Computed values

At the PET-OMAD-S (machine-learned potential) level, Cr3Si-type Nb3Sb (2 GPa) shows a VRH shear modulus G of 86.38 GPa, a Young's modulus E in the Hill approximation of 222.4 GPa, a second-order elastic constant C11 of 316.6 GPa, a second-order elastic constant C12 of 103.4 GPa, a second-order elastic constant C44 of 75.03 GPa and a Hill-averaged Poisson ratio of 0.287.
At the PBEsol+SOC level, VSe2 in No. 160 shows a D(E) averaged from about 0.2 eV below to about 0.2 eV above E_F of 0.446 states/eV per atom, a largest local magnetic moment (spin contribution) of 0.862 Bohr magnetons and a highest atom-resolved orbital moment m_L in absolute value of 0.002 Bohr magnetons.
At the DFT-LDA level, ZnSe (biaxial ε_∥ = +1%, (110) plane) shows an energy relative to the unstrained structure of 1.514 meV/atom and a mean biaxial stress (tension positive) of 1.334 GPa.
According to PET-OMat-S (machine-learned potential), ordered In0.8Al0.2As0.8Sb0.2 in No. 160 (remark: without LO-TO splitting) has a maximum zone-center phonon frequency (no LO-TO splitting) of 336 cm⁻¹.
According to BLYP, stannite SnCdCu2S4 in No. 121 has a volume per atom of 24 Å³ per atom.
According to PBEsol+SOC, Mn3BeO6 in No. 146 has a net magnetization of 0.1 Bohr magnetons per atom.
According to EV93, In5N2PAs2 in No. 160 (biaxially strained by +2.4% in the (0001) plane, cell otherwise fixed) has a D(E) averaged from about 0.2 eV below to about 0.2 eV above E_F of 0.079 states/eV per atom.
At the DFT-LDA level, MgK2GeSe4 in No. 121 shows a heat of formation of -1.0 eV/atom.
At the BEEF-vdW level, TlNa2PO4 in No. 121 shows a heat of formation of -2.0 eV/atom.
At the DFT (PBEsol) level, Al5P2As3 in I-4m2 (at 1.5 GPa) (remark: without LO-TO splitting) shows a maximum zone-center phonon frequency (no LO-TO splitting) of 448 cm⁻¹.
According to DFT (r2SCAN), Zn3Pd in No. 139 has an a of 3.703 Å, a unit cell dimension c of 8.094 Å, a density ρ of 9.055 g/cm³ and an average distance from each atom to its closest neighbor of 2.618 Å.
At the DFT (r2SCAN) level, ZrCu4Sn in F-43m shows a lowest q = 0 optical phonon frequency ν_opt (minus sign if imaginary) of 84.15 cm⁻¹.
At the r2SCAN+rVV10 level, CdCu2GeS2Se2 in No. 42 shows an average electron effective mass of 0.09 m_0.
According to RPA@r2SCAN, IrHfLiGe in No. 216 has a heat of formation of -0.7 eV/atom.
At the DFT-LDA level, BiHgOTe in No. 67 (1.5 GPa) shows a D(E) averaged from about 0.2 eV below to about 0.2 eV above E_F of 0.624 states/eV per atom.
At the SCAN+rVV10 level, Ti2RuAgAl2 in P-6m2 shows a heat of formation of -0.5 eV/atom.
According to r2SCAN+D3(BJ)-ATM, Cu2LuLaO2S2 in No. 99 has a hole effective mass m_h* harmonically averaged over directions of 0.866 m_0.
At the r2SCAN0 level, GaSc4YN6 in No. 164 shows a calculated energy band gap of 2.2 eV.
When La2S3 (γ, Th3P4-defect structure, I-43d) is measured, the optical gap is 2.8 eV. According to DFT (r2SCAN), La2S3 in C2/m has a calculated minimum direct energy gap of 2.492 eV.
At the hybrid DFT (HSE06) level, PbHf2C MAX phase (biaxial ε_∥ = -1.5%, (0001) plane) shows a calculated energy band gap of 0.0 eV.
According to DFT (PBEsol), ScHfZr2 in P4/mmm has an orientationally averaged ρλ figure of merit of 7.954 10⁻¹⁶ Ω m², a basal-plane ρλ of 7.698 10⁻¹⁶ Ω m², a ρ × λ parallel to the c axis of 8.521 10⁻¹⁶ Ω m², a Hill-averaged Poisson ratio of 0.299, a polycrystalline P-wave velocity of 4.342 km/s and a polycrystalline transverse sound velocity of 2.327 km/s.
At the PET-MAD-S 1.6 (machine-learned potential) level, Zn2Zr6P in No. 189 shows a volume per atom of 20 Å³ per atom.
At the DFT-LDA level, Sn4Mn in No. 229 (remark: without LO-TO splitting) shows a maximum zone-center phonon frequency (no LO-TO splitting) of 234 cm⁻¹.
At the PET-OMAD-S (machine-learned potential) level, Au2MoTa in No. 65 shows a VRH shear modulus G of 82.85 GPa, a Young's modulus E in the Hill approximation of 220.7 GPa, a Hill-averaged Poisson ratio of 0.332, a polycrystalline P-wave velocity of 4.388 km/s, a polycrystalline transverse sound velocity of 2.201 km/s and a Debye temperature derived from elastic moduli of 290.0 K.